DFT results

Formula; Space group; System; Method; Remark; Lowest optical phonon at the zone centre (negative if imaginary) [cm⁻¹]
rhombohedral SrAg4AsBi; R3m; -; SevenNet-0 (machine-learned potential); -; 29.90
orthorhombic MgSb2O6; Cmmm; -; PBE; -; 110.7
trigonal ScInN2; P3m1; -; PET-OMat-S (machine-learned potential); -; 121.7
tetragonal HfGeSi2O8; I-4m2; -; MACE-MPA-0 (machine-learned potential); -; -109.4
TiO2-II; -; -; LDA; -; 156.6
rock-salt ScN; Fm-3m; +1.12% shear strain between [110] and [001]; PET-OMat-S (machine-learned potential); -; 275.9
double perovskite MgPb2TeO6; Fm-3m; +1% biaxial strain parallel to (001), zero out-of-plane strain; PBE; -; -116.6
chalcopyrite CuGaSe2; I-42d; +1% uniaxial strain along [001]; PBEsol; -; 64.05
cubic CsLaFeTaO6; F-43m; -; PET-OMat-S (machine-learned potential); -; -180.5
MoS2; -; 2D form, both in-plane lattice constants changed by +1.2%; non-SCC DFTB+LJ (tight binding); -; 480.8
cubic MoGa7; Fm-3m; -; PET-OMat-S (machine-learned potential); -; 37.27
trigonal Au2Co7Sn3; P3m1; -; PET-OMat-S (machine-learned potential); -; 38.29
tetragonal PbSrSn2O6; P4/mmm; -; MACE-MPA-0 (machine-learned potential); -; -95.82
monoclinic H2CdSnO4; Pm; -; MACE-MPA-0 (machine-learned potential); -; 99.49
trigonal Zr4Al2CN; P-3m1; -; PET-OMAD-S (machine-learned potential); -; 67.67
HfSeTe; -; sheet; PBE; doubtful: the k-mesh, or the interpolation on it, may be too coarse; -83.11
rhombohedral BiInS3; R3c; -; PBEsol; -; 51.06
Ga4S3Te3; Immm; -; MACE-MPA-0 (machine-learned potential); doubtful: it relaxed to a cell whose proportions differ from the given one's by over 8%; -101.9
hcp Cd; P63/mmc; -; PBEsol; -; 38.44
ZnSiO3 ilmenite; -; -; PET-MAD-S 1.6 (machine-learned potential); -; 149.7
Ba3ZrSn2O9; Cmmm; -; SevenNet-0 (machine-learned potential); -; 77.06
Mg3Zn3Ga4N8; C2; -; PET-OMat-S (machine-learned potential); -; 44.07
orthorhombic CdHg2Zn2S5; Imm2; -; PET-MAD-S 1.6 (machine-learned potential); -; 24.15
WMo; Cmmm; -1.6% uniaxial strain along [001]; PET-OMat-S (machine-learned potential); -; 142.9